Q: What does RPBE//rev-vdW-DF2 give for CHOH on F-precovered Mo(110) (7.1 F/nm²) (supercell area of 1.12 nm²) (remark: the same calculation in rev-vdW-DF2 missed its lab check on clean surfaces; the layer rearranges into a higher form than its reference, and a lower one may exist)?
A: The formation energy (gas-phase references: CH$_4$, H$_2$O, H$_2$) is 2.46 eV.